Simulation summary

Q: What does HSE06-D3//r2SCAN+rVV10 give for W(NtBu)2(NMe2)2 adsorbed on bare bixbyite In2O3(111) (coverage 0.56 per nm², intact) (remark: not checked against measurements)?
A: The electronic adsorption energy ΔE_ads, exothermic negative is -2.73 eV.

Task: estimate the RPBE//rev-vdW-DF2 result for Hacac on Rh(111) (Hacac: acetylacetone (enol)) (remark: the same calculation in rev-vdW-DF2 missed its lab check).
Answer: adsorbate binding energy (negative = attractive) 0.33 eV and energy of formation from CH4(g), H2O(g) and H2(g) 6.45 eV

Q: What does r2SCAN+rVV10 in VASP give for SiCl4 adsorbed on zinc-blende ZnS(110), with one H2S for each top Zn, a third of them split into SH and H (molecular adsorbate, areal density 0.82 nm⁻²) (remark: not checked against measurements)?
A: The electronic adsorption energy ΔE_ads, exothermic negative is -0.41 eV.

Q: What does RPBE-D3//r2SCAN+rVV10 give for HNEt2 adsorbed on α-cristobalite SiO2(101) with 2.4 OSiMe3 and 2.4 OH per nm² (molecular adsorbate, areal density 0.61 nm⁻²) (remark: not checked against measurements; distant slab atoms move, so it may depend on the cell's size; one of several forms of this termination)?
A: The electronic adsorption energy ΔE_ads, exothermic negative is -0.75 eV.

Task: estimate the RPBE-D3//r2SCAN+rVV10 result for W(NtBu)2(NMe2)2 adsorbed on hydroxylated hexagonal La2O3(0001), with 10.0 OH per nm² (molecular adsorbate, areal density 0.83 nm⁻²) (remark: not checked against measurements; one of several forms of this termination; the surface is metastable, as it has a lower form; a bond of the surface opens).
Answer: electronic adsorption energy ΔE_ads, exothermic negative -1.42 eV

Task: estimate the ωB97M-V//r2SCAN+rVV10 result for dichloro(tetramethylethylenediamine)cobalt adsorbed on hydroxylated α-Al2O3(0001), with 15.3 bridging OH per nm² (molecular adsorbate, areal density 0.73 nm⁻²) (remark: not checked against measurements).
Answer: electronic adsorption energy ΔE_ads, exothermic negative -1.16 eV

Task: estimate the ωB97M-V//r2SCAN+rVV10 result for MeOH adsorbed on chlorinated monoclinic HfO2(-111), with 2.3 terminal Cl and 6.9 bridging Cl per nm² (molecular adsorbate, areal density 0.76 nm⁻²) (remark: not checked against measurements).
Answer: electronic adsorption energy ΔE_ads, exothermic negative -0.56 eV

Task: estimate the HSE06-D3//r2SCAN+rVV10 result for CHF3/Si(100)-(2×1)-Cl (one Cl bonded to each dimer atom) (molecular adsorbate, areal density 0.85 nm⁻²) (remark: not checked against measurements).
Answer: electronic adsorption energy ΔE_ads, exothermic negative -0.15 eV

Task: estimate the vdW-DF2 result for isobutane adsorbed on bare Cu(111) (coverage 1.14 per nm², intact) (remark: the same calculation in r2SCAN+rVV10 missed its lab check).
Answer: electronic adsorption energy ΔE_ads, exothermic negative -0.34 eV

Task: estimate the rev-vdW-DF2 result for SiBr3I adspecies on the Si termination of NbSi2(10-12) (remark: this method missed its lab check).
Answer: adsorbate binding energy (negative = attractive) -0.69 eV and ΔE_form (ref. HBr(g), SiH4(g), HI(g), H2(g)) -3.60 eV

Q: What does rev-vdW-DF2//r2SCAN+rVV10 give for C2H4 at the OH-terminated 4H-SiC(0001) surface, one OH per topmost Si (molecular adsorbate, areal density 1.02 nm⁻²) (remark: not checked against measurements; an idealized termination)?
A: The electronic adsorption energy ΔE_ads, exothermic negative is -0.18 eV.

Q: What does RPA@PBEsol//r2SCAN+rVV10 give for bare Al(111) with adsorbed AlMe2Cl (molecular adsorbate, areal density 0.91 nm⁻²) (remark: not checked against measurements; counts from the monomer, though the vapour can be largely dimers)?
A: The electronic adsorption energy ΔE_ads, exothermic negative is -0.58 eV.